{"formula": "silicon", "case": "substitutional carbon next to substitutional platinum, charge -1, spin 1/2, about Cs symmetry, nucleus: Si with 4 Si at 2.35 to 2.37 Å, 3.8 Å from the atom with the most spin, mean of 2 alike", "xc": "PBEsol on HSE06 geometries", "N↑ − N↓ in the atom's Voronoi cell [electrons]": 0.029}